Formula & Case & Method & Remark & ²H quadrupole coupling C_Q (eQV_zz/h) [MHz] & Electric-field-gradient (EFG) asymmetry η \\
\hline
amorphous InGaZnO4 (cooled at 270 K/ps) & H atom (of a hydroxyl; nearest O at 1.001 and 1.74 Å; its O has Ga at 1.88 Å (which has 4 O), In at 2.24 Å (6 O), Zn at 2.25 Å (5 O)) at interstitial H (charge +1; as a hydroxyl; nearest metals Ga at 2.3 Å, Ga at 2.7 Å, Zn at 2.7 Å, In at 2.8 Å and Zn at 3.0 Å) & r²SCAN & such values missed their lab check, which had only other elements; a learned potential made the glass & 0.195 & 0.10 \\